Calculated properties

L21 MnPd2In, biaxially strained by +1.5% in the (001) plane, cell otherwise fixed / HSE06 (remark: without LO-TO splitting) / highest zone-center phonon frequency 171 cm⁻¹
pyrite-type SiN2, +1% [111] uniaxial strain / GFN1-xTB (tight binding) / volume 7.8 Å³ per atom